Computed values

Cu₆SiZn₈ (R3̄, no. 148) was studied in r2SCAN, where its orbital-resolved DOS at E_F for Cu 3d (eV⁻¹ per Cu atom) equals 0.065, its orbital-resolved DOS at E_F for Zn 3d (eV⁻¹ per Zn atom) equals 0.006 and its orbital-resolved DOS at E_F for Si 3p (eV⁻¹ per Si atom) equals 0.36. AsBa₂Pt₈ (Amm2, no. 38) was studied in r2SCAN, where its orbital-resolved DOS at E_F for Ba 5d (eV⁻¹ per Ba atom) equals 0.14, its orbital-resolved DOS at E_F for Pt 5d (eV⁻¹ per Pt atom) equals 0.47, its orbital-resolved DOS at E_F for As 4s (eV⁻¹ per As atom) equals 0.043 and its orbital-resolved DOS at E_F for As 4p (eV⁻¹ per As atom) equals 0.26. Within r2SCAN, Ga₂Sc₃Zn₄ (C2/m, no. 12) is found to have an orbital-resolved DOS at E_F for Sc 3d (eV⁻¹ per Sc atom) of 0.93, an orbital-resolved DOS at E_F for Zn 3d (eV⁻¹ per Zn atom) of 0.014, an orbital-resolved DOS at E_F for Ga 4s (eV⁻¹ per Ga atom) of 0.008 and an orbital-resolved DOS at E_F for Ga 4p (eV⁻¹ per Ga atom) of 0.23. Within r2SCAN+rVV10, Cs₃Pu₂Se₆Th (C2/m, no. 12) is found to have an orbital-resolved DOS at E_F for Th 6d (eV⁻¹ per Th atom) of 0.42, an orbital-resolved DOS at E_F for Th 5f (eV⁻¹ per Th atom) of 0.12, an orbital-resolved DOS at E_F for Pu 6d (eV⁻¹ per Pu atom) of 0.23, an orbital-resolved DOS at E_F for Pu 5f (eV⁻¹ per Pu atom) of 3.76 and an orbital-resolved DOS at E_F for Se 4p (eV⁻¹ per Se atom) of 0.035. Within r2SCAN, As₄HfNiPd₃Ti₂ (Pm, no. 6) is found to have an orbital-resolved DOS at E_F for Hf 5d (eV⁻¹ per Hf atom) of 0.17, an orbital-resolved DOS at E_F for Ti 3d (eV⁻¹ per Ti atom) of 0.32, an orbital-resolved DOS at E_F for Ni 3d (eV⁻¹ per Ni atom) of 0.12, an orbital-resolved DOS at E_F for Pd 4d (eV⁻¹ per Pd atom) of 0.070, an orbital-resolved DOS at E_F for As 4s (eV⁻¹ per As atom) of 0.003 and an orbital-resolved DOS at E_F for As 4p (eV⁻¹ per As atom) of 0.062. Within r2SCAN, C₂Cr₂La (I4/mmm, no. 139) is found to have an orbital-resolved DOS at E_F for La 5d (eV⁻¹ per La atom) of 0.34, an orbital-resolved DOS at E_F for La 4f (eV⁻¹ per La atom) of 0.082, an orbital-resolved DOS at E_F for Cr 3d (eV⁻¹ per Cr atom) of 0.66 and an orbital-resolved DOS at E_F for C 2p (eV⁻¹ per C atom) of 0.12. HfSe (I4₁md, no. 109) was studied in r2SCAN, where its orbital-resolved DOS at E_F for Hf 5d (eV⁻¹ per Hf atom) equals 0.022 and its orbital-resolved DOS at E_F for Se 4p (eV⁻¹ per Se atom) equals 0.001. Cu₂Pd₄Ti₃ (C2/c, no. 15) was studied in r2SCAN, where its orbital-resolved DOS at E_F for Ti 3d (eV⁻¹ per Ti atom) equals 1.05, its orbital-resolved DOS at E_F for Pd 4d (eV⁻¹ per Pd atom) equals 0.14 and its orbital-resolved DOS at E_F for Cu 3d (eV⁻¹ per Cu atom) equals 0.087. ordered Y₂Te₂.₅Se₀.₅ (C2/m, no. 12) was studied in r2SCAN+rVV10, where its orbital-resolved DOS at E_F for Y 4d (eV⁻¹ per Y atom) equals 0.053, its orbital-resolved DOS at E_F for Te 5s (eV⁻¹ per Te atom) equals 0.00, its orbital-resolved DOS at E_F for Te 5p (eV⁻¹ per Te atom) equals 0.071 and its orbital-resolved DOS at E_F for Se 4p (eV⁻¹ per Se atom) equals 0.006. GaNiSi (P4/nmm, no. 129) was studied in r2SCAN, where its orbital-resolved DOS at E_F for Ni 3d (eV⁻¹ per Ni atom) equals 0.22, its orbital-resolved DOS at E_F for Ga 4s (eV⁻¹ per Ga atom) equals 0.027, its orbital-resolved DOS at E_F for Ga 4p (eV⁻¹ per Ga atom) equals 0.29 and its orbital-resolved DOS at E_F for Si 3p (eV⁻¹ per Si atom) equals 0.25. AuLa₂Si₃Zn₄ (P4̄m2, no. 115) was studied in r2SCAN, where its orbital-resolved DOS at E_F for La 5d (eV⁻¹ per La atom) equals 0.47, its orbital-resolved DOS at E_F for La 4f (eV⁻¹ per La atom) equals 0.066, its orbital-resolved DOS at E_F for Au 5d (eV⁻¹ per Au atom) equals 0.066, its orbital-resolved DOS at E_F for Zn 3d (eV⁻¹ per Zn atom) equals 0.008 and its orbital-resolved DOS at E_F for Si 3p (eV⁻¹ per Si atom) equals 0.15. Al₂Ir₂Mg (P4/mbm, no. 127) was studied in r2SCAN, where its orbital-resolved DOS at E_F for Ir 5d (eV⁻¹ per Ir atom) equals 0.31 and its orbital-resolved DOS at E_F for Al 3p (eV⁻¹ per Al atom) equals 0.18. Within r2SCAN, Ag₁₂In₅Sr₂ (R3̄m, no. 166) is found to have an orbital-resolved DOS at E_F for Sr 4d (eV⁻¹ per Sr atom) of 0.58, an orbital-resolved DOS at E_F for Ag 4d (eV⁻¹ per Ag atom) of 0.041, an orbital-resolved DOS at E_F for In 5s (eV⁻¹ per In atom) of 0.082 and an orbital-resolved DOS at E_F for In 5p (eV⁻¹ per In atom) of 0.37. Within r2SCAN, Co₂LaSbSn (P4/nmm, no. 129) is found to have an orbital-resolved DOS at E_F for Sb 5p (eV⁻¹ per Sb atom) of 0.25. Zr2Ni4GaAl (P-3m1) was studied in r2SCAN, where its orbital-resolved DOS at E_F for Zr 4d (eV⁻¹ per Zr atom) equals 0.86, its orbital-resolved DOS at E_F for Ni 3d (eV⁻¹ per Ni atom) equals 0.40, its orbital-resolved DOS at E_F for Ga 4s (eV⁻¹ per Ga atom) equals 0.023, its orbital-resolved DOS at E_F for Ga 4p (eV⁻¹ per Ga atom) equals 0.65 and its orbital-resolved DOS at E_F for Al 3p (eV⁻¹ per Al atom) equals 0.72. Within r2SCAN, HfCu5Zn7 (Imm2) is found to have an orbital-resolved DOS at E_F for Hf 5d (eV⁻¹ per Hf atom) of 1.77, an orbital-resolved DOS at E_F for Cu 3d (eV⁻¹ per Cu atom) of 0.12 and an orbital-resolved DOS at E_F for Zn 3d (eV⁻¹ per Zn atom) of 0.011.